Computed values

1. hexagonal Ti (P6₃/mmc, hexagonal), randomly distributed H interstitials, concentration of 6.2 per 100 host sites: r2SCAN on PBEsol geometries density of states at the Fermi level 0.93 states/(eV atom)
2. gamma-HZr (P4₂/mmc, tetragonal), relaxed using the r2SCAN functional: r2SCAN with spin–orbit coupling ballistic conductance per area (across the (001) plane) 0.716 ×10¹⁵ S/m², ballistic conductance per area (across the (100) plane) 0.400 ×10¹⁵ S/m², ballistic conductance per area (across the (110) plane) 0.402 ×10¹⁵ S/m², ballistic conductance per area (across the (101) plane) 0.541 ×10¹⁵ S/m², ballistic conductance per area (across the (111) plane) 0.497 ×10¹⁵ S/m²
3. Si(100)-(2×1) with H-Si-Si-H surface dimers (one H per dimer atom), reaction BCl3 → BCl2* + Cl* (opening one of the surface's Si-Si bonds), in-plane cell area 1.18 nm², pressure of the gas 10 Pa: transition-state theory on rev-vdW-DF2//r2SCAN+rVV10 (remark: this method missed its lab check on sticking probabilities; with estimated vibrations) log10 of the rate constant of the reaction from the adsorbed state in s⁻¹ (250 °C) -5.2
4. a-InGaZnO₄ model prepared by cooling at 270 K/ps, O atom (neighbours Ga at 2.04 Å (which has 5 O), In at 2.08 Å (5 O), Zn at 2.17 Å (5 O), In at 2.21 Å (5 O); 3.84 Å from the defect) at an O vacancy holding one H (charge +1; as H on metal; the missing O was bonded to 2 In and 1 Ga; nearest metals Ga at 1.9 Å, In at 2.3 Å, In at 2.6 Å, Zn at 2.8 Å and In at 3.1 Å): r²SCAN (remark: such values missed their lab check; a learned potential made the glass) quadrupole coupling C_Q of ¹⁷O -2.11 MHz, field-gradient asymmetry η 0.79
5. tetragonal Al₂Cu (I4/mcm, tetragonal), slip by 1/2[11̄1] on the (110) plane, slip between atomic layers separated by 1.35 Å: RPBE on r2SCAN geometries (remark: not checked against measurements) unstable stacking fault energy (relaxed only along the normal) 953 mJ/m²
6. α-cristobalite SiO₂(101) surface with 4.9 single silanol groups per nm², O atom (in C4H11O3Si; bonded to C and Si) of the adsorbed product of the step O-Si(OEt)3* + H2O → O-Si(OH)(OEt)2* + EtOH (earlier: Si(OEt)4 binds at O-H and loses OEt as EtOH), areal coverage of 0.61 per square nanometer: PBEsol ΔSCF on r2SCAN+rVV10 geometries (remark: its lab check passed, but had no case like this; the product may have lower forms) core-level O 1s binding energy (from the vacuum level of the adsorbate-free surface, calibrated to one measured line) 537.99 eV, core-level O 1s binding-energy shift (relative to the substrate's own line) 0.05 eV
7. adlayer of Cp on Si-terminated IrSi(011) (axes b < a < c), periodic surface cell of 1.57 square nanometres: optB88-vdW//rev-vdW-DF2 (remark: not checked against measurements) mean formation energy per adsorbate (5.1 per nm², against CH4(g) and H2(g)) 5.47 eV
8. baddeleyite (O₂Zr), nitrogen in an interstitial position, charge +2, spin 1/2, about C1 symmetry, nucleus: N with 2 O at 1.35 to 1.36 Å and 3 Zr at 2.41 to 2.93 Å, part of the defect and with the most spin: HSE principal ¹⁴N hyperfine value (smallest in size) 1.45 MHz, principal ¹⁴N hyperfine value (middle in size) 3.20 MHz, principal ¹⁴N hyperfine value (largest in size) 129 MHz, core-polarization part of the isotropic ¹⁴N hyperfine coupling -41.7 MHz
9. wurtzite-type AlN with neodymium substituted on 4.17% of the cation sites, stress-free, Al₄₆Nd₂N₄₈ SQS supercell, one configuration: HSE (remark: this method missed its lab check; 4f levels left out) theoretical band gap (counting any defect levels) 5.11 eV
10. gas-phase reaction CF₃OH⁻ (weakly bound complex) → CF₃O⁻ + H, parent molecule: trifluoromethanol: ωB97M-V//ωB97X-D3(BJ) (remark: not checked against measurements) dissociation energy at 0 K 1.16 eV
11. dissociative ionization of gaseous Co(CO)₂(NO) by electron impact to give Co(CO)(NO) + CO⁺ + 2 e⁻: CCSD(T)//ωB97X-D3(BJ) (remark: not checked against measurements; some of this molecule's thresholds have a large triples correction) thermochemical threshold energy at 0 K 15.62 eV
12. Mo(N(CH3)2)4 adsorbed on Mo(110) precovered with 4.6 O per nm², 1.75 nm² cell: RPBE//rev-vdW-DF2 (remark: the same calculation in rev-vdW-DF2 missed its lab check on clean surfaces) adsorption energy (negative if bound) -0.07 eV
13. W substituting for one Al atom in the top layer of Al/Ir-terminated IrAl(110): r2SCAN+rVV10 on rescaled rev-vdW-DF2 geometries (remark: the same calculation in rev-vdW-DF2 missed its lab check on pure metals) substitution energy (W taken from solid W, Al returned to solid Al) 2.53 eV, segregation energy (from the like site 4.4 Å deep, negative if this site is favored) -1.08 eV
14. Si-H scission by OH⁻ (aq., Si(GeH₃)₂(SiH₃)-H cluster for SiGe), 3 additional explicit water molecules, 1 M etchant, associative mechanism: ωB97M-V/C-PCM//B3LYP-D4 (remark: this method missed its lab check) Gibbs energy of the reactant complex relative to the separated reactants (25 °C) 44.2 kJ/mol, Gibbs energy of the first transition state relative to the separated reactants (Si-O forms, 25 °C) 43.7 kJ/mol, Gibbs energy of the first intermediate relative to the separated reactants (adduct, 25 °C) 12.7 kJ/mol, Gibbs energy of the second transition state relative to the separated reactants (Si-H breaks, 25 °C) 71.6 kJ/mol, Gibbs energy of the second intermediate relative to the separated reactants (with the bond broken and a new group on the center, 25 °C) 58.2 kJ/mol, Gibbs energy of the product complex relative to the separated reactants (25 °C) -59.2 kJ/mol
15. amorphous Si3N4 with 4.3 NH2 and 4.3 NH per nm², C atom (bonded to 2 H and 2 C; one of 2 alike) of intact adsorbed BuNH2, coverage 0.86 per nm²: r2SCAN ΔSCF on r2SCAN+rVV10 geometries (remark: not checked against measurements; one small patch, and a learned potential made the glass; the surface is metastable, as it has a lower form; a bond of the surface opens) core-level C 1s binding-energy shift (relative to C bonded to 2 H and 2 C in gaseous BuNH2, 1.52 and 1.52 Å from its heavy neighbours) -0.51 eV, initial-state part of the C 1s shift (relative to C bonded to 2 H and 2 C in gaseous BuNH2, 1.52 and 1.52 Å from its heavy neighbours) 0.39 eV, final-state (screening) part of the C 1s shift (relative to C bonded to 2 H and 2 C in gaseous BuNH2, 1.52 and 1.52 Å from its heavy neighbours) -0.90 eV
16. gas-phase dissociative ionization e⁻ + PhCN → C7H4N (SMILES N#Cc1[c]cccc1) + H⁺ + 2 e⁻, parent molecule: benzonitrile: PBE0-D3(BJ)//ωB97X-D3(BJ) thermochemical threshold energy at 0 K 18.35 eV
17. bixbyite In₂O₃, carbon atom occupying an oxygen lattice site, relaxed off-site C, interstitial–vacancy-like configuration, defect charge +4: r²SCAN distance from C to O (the nearest O among the neighbors of C and of its starting site) 1.29 Å, distance from C to O (the 2nd nearest O among the neighbors of C and of its starting site) 1.30 Å, distance from C to In (the nearest In among the neighbors of C and of its starting site) 2.29 Å, distance from C to In (the 2nd nearest In among the neighbors of C and of its starting site) 2.66 Å, distance from C to In (the 3rd nearest In among the neighbors of C and of its starting site) 2.92 Å, distance from C to In (the 4th nearest In among the neighbors of C and of its starting site) 3.12 Å
18. reaction AlH₂I(g) + e⁻ → AlH₂⁺(g) + I(g) + 2e⁻: ωB97M-V//ωB97X-D3(BJ) (remark: not checked against measurements) thermochemical threshold energy at 0 K 10.58 eV
19. the aqueous cleavage of the B-O bond of B(OH)2-OSi(OH)3 (a cluster model of borosilicate glass) by water (helped by NH4⁺), 3 further explicit waters, etchant at 1 mol/L, associative path: PBE0-D3(BJ)/SMD//B3LYP-D4 (remark: this method missed its lab check) Gibbs energy barrier at 25 °C (largest rise from the reactants or any minimum reached first) 56.8 kJ/mol, log10 of the Eyring rate per bond in s⁻¹ (25 °C, 1 mol/L of etchant) 2.8
20. α-Al₂O₃, hafnium atom occupying an aluminum lattice site, charge 0, spin 1/2, about C3 symmetry, nucleus: Al with 6 O at 1.86 to 2.00 Å, 2.78 Å from the atom with the most spin: PBEsol on HSE06 geometries quadrupole coupling eQVzz/h of ²⁷Al 2.04 MHz, net spin on the atom (in its Voronoi cell) 0.010 electrons
21. cubic C (Fd3̄m, cubic), slip by 1/2[11̄0] on the (111) plane, glide-set plane: PBEsol on r2SCAN geometries (remark: not checked against measurements) unstable stacking fault energy (also relaxed sideways) 5605 mJ/m²
22. HfO₂(001) (monoclinic, hydroxylated, bridging OH at 7.6 nm⁻²), surface Hf atom (bonded to 6 O, and to Cl of the adsorbate; 1.1 Å below the adsorbate-free surface's top heavy atom) beside the adsorbed product of the step O-H* + TaCl5 → O-TaCl4* + HCl, areal coverage of 0.95 per square nanometer: PBEsol ΔSCF on r2SCAN+rVV10 geometries (remark: its lab check passed, but had no case like this; its calibration, in a metal, may not carry over; the product may have lower forms; less sure for a transition metal in a compound) core-level Hf 4f7/2 binding energy (from the vacuum level of the adsorbate-free surface, calibrated to one measured line) 21.28 eV
23. C at the (213̄1) twin interface of hcp Ru, areal solute density 1/0.93 nm⁻²: GGA-PBEsol (remark: the same calculation in r2SCAN missed its lab check) segregation energy from an interstitial site in bulk Ru (negative if bound) (most stable site) -1.55 eV
24. a-InGaZnO (In:Ga:Zn = 1:1:2), Zn atom (bonded to 4 O; 2.43 Å from the defect) at interstitial H (charge -1; as a hydroxyl; nearest metals Zn at 2.4 Å, Zn at 2.5 Å, In at 2.7 Å, Zn at 2.8 Å and Zn at 3.3 Å): r²SCAN (remark: such values missed their lab check; a learned potential made the glass; metals trap two of the electrons, and in HSE06 such forms are almost never as stable as charge +1; includes a lasting rearrangement of the glass) quadrupole coupling C_Q of ⁶⁷Zn 18.0 MHz, field-gradient asymmetry η 0.25